First-principles data

Ni3Ga in I4/mmm, #139; HSE06; single-crystal elastic constant C33 221.2 GPa; single-crystal elastic constant C44 126.4 GPa; Voigt-Reuss-Hill Poisson ratio ν_VRH 0.344; polycrystalline P-wave velocity 5.576 km s⁻¹; aggregate shear-wave velocity VS 2.721 km s⁻¹; elastic-constant Debye temperature TD 407.9 K
AuAl in P213; PBEsol; density of states N(E) averaged over approximately EF ± 0.2 eV 0.191 states/eV per atom